With TASK, we obtain for a Si dangling-bond center with three Si-O back bonds near the interface of nitrided SiO₂ on (110)-oriented Si (6.1 angstroms inside the SiO₂ (amorphous) from interface 1) (remark: one site in one model; the same calculation in HSE06 missed its lab check) a transition level above valence band of Si (+1/0) of 0.00 eV.